Simulation summary

crystal, space group, case, method, remark, result, expt.
Mg₂MnBr₆, "P3̄1m, No. 162", -, r2SCAN+rVV10, -, C44 5.92 GPa; maximum spin magnetic moment on a single atom 4.601 μ_B; polycrystalline Poisson's ratio ν (Hill average) 0.263, -
Sc₃IrO, "Cmcm, No. 63", "neutral v_Sc center (15-fold site), pure-element reservoirs, 30-atom supercell", DFT (PBEsol), -, E_f 2.57 eV, -
Y5Bi4Se, I4/m, "(110) surface, 20.6 Å film", DFT (r2SCAN), -, surface formation energy 0.83 J m⁻², -
Pd₄Ni, "I4/mmm, No. 139", -, vdW-DF-cx, -, calculated VBM–CBM gap 0.00 eV, -
LiZnCl3, C2/m, "sheet, 2 layers", r2SCAN+D4, -, cleavage energy Ecl 0.17 J m⁻², -
YNi₂Cu₄, -, "(101)-oriented slab, thickness t ≈ 8 Å (ordered-cell indices)", hybrid DFT (HSE06), -, mean density of states in a window of roughly ±0.2 eV centred on EF 0.394 states/eV per atom, -
Ba5Ta4O15, P-3m1, "Si substituting for O (site 3 of 3), 1 in 15", DFT (r2SCAN), "doubtful: the moment doesn't fit the electron count, so bands are partly filled on this k-mesh", total magnetic moment per cell 1.5 μ_B; maximum spin magnetic moment on a single atom 0.601 μ_B, -
YFeSi (100), "P4/nmm, No. 129", d_slab = 10.0 Å, BEEF-vdW, -, magnetization M 0.25 Bohr magnetons per atom, -
Ti₂NbSi₆, "C222, No. 21", "neutral v_Si center (14-fold site), pure-element reservoirs, 36-atom supercell", r2SCAN+SOC, doubtful: it includes the strain energy of another functional's geometry, E_f 2.80 eV, -
Ba₂AgCuTe₂F₂, "P4̄m2, No. 115", "neutral v_Te center, pure-element reservoirs, 32-atom supercell", SevenNet-l3i5 (machine-learned potential), -, E_f 1.59 eV, -
Fe₂Zr₂CSi₂, "C2/m, No. 12", -, DFT (PBEsol), -, mean density of states in a window of roughly ±0.2 eV centred on EF 0.473 states/eV per atom, -
TiMnO₄, "I4̄m2, No. 119", -, vdW-DF-C09, -, maximum spin magnetic moment on a single atom 2.612 μ_B, -
DyCuSb₂, "P4/nmm, No. 129", -, DFT (PBEsol), -, lattice constant a 4.294 angstrom; c 9.500 angstrom, -
Mg₃SiTe, "Pm3̄m, No. 221", -, HSE06@PBE, -, calculated VBM–CBM gap 0.96 eV, -
In₃SbSe₂, "I4/mmm, No. 139", "neutral Se_Sb center, pure-element reservoirs, 30-atom supercell", PET-OMAD-S (machine-learned potential), -, E_f -0.77 eV, -
CaAu₂In₂, "P1̄, No. 2", -, BEEF-vdW, -, mean density of states in a window of roughly ±0.4 eV centred on EF 0.328 states/eV per atom, -
Ag₂CdSiS₄ (100), "I4̄2m, No. 121", d_slab = 5.5 Å, HSE12, -, ionization potential 6.80 eV, -
BaMg2AuSi, Fmm2, -, DFT (r2SCAN), -, lattice constant a 6.481 angstrom; b-axis lattice constant 6.491 angstrom; c 11.60 angstrom; ρ 5.593 g/cm³; ⟨dNN⟩ 2.841 angstrom; mean nearest-neighbour (NN) distance of gold for a coordination number of 5 2.775 angstrom, -
InGaZnO₄, "R3m, No. 160", -, hybrid DFT (HSE06), -, calculated maximum bandgap in the neighbourhood of the Fermi energy 2.967 eV; calculated energy gap between occupied and unoccupied states 2.967 eV, InGaZnO4 (R-3m): band gap 3.5 eV (single crystal)
Ta6FeAlGa, P-6, -, DFT-LDA, -, mean density of states in a window of roughly ±0.4 eV centred on EF 0.608 states/eV per atom, -
Ti₂NbZn (100), "I4/mmm, No. 139", d_slab = 5.9 Å, PET-MAD-S 1.6 (machine-learned potential), -, surface formation energy 2.00 J m⁻², -
MnFe₃Co₂Ni₄, "Pmm2, No. 25", -, DFT (r2SCAN), doubtful, ΔHf -0.03 eV per atom, -
CaSn₂O₅, "Cmcm, No. 63", "neutral v_Sn center, supercell size: 48 atoms", DFT (PBEsol), -, calculated maximum bandgap in the neighbourhood of the Fermi energy 0.822 eV; calculated energy gap between occupied and unoccupied states 0.822 eV, -
Rb₂VCl₄Br₂, "I4/mmm, No. 139", "Sr_Rb center, substituted fraction x = 1/8", HSE03, -, total magnetic moment per cell 5 μ_B; maximum spin magnetic moment on a single atom 1.787 μ_B, -